According to r2SCAN+rVV10, CsTaAsPO8 (Cm) (remark: doubtful: the cell and its end members may not have kept one structure) has an enthalpy of mixing ΔH_mix from the C2/m end members CsTaP2O8 and CsTaAs2O8 of 4.073 meV per atom.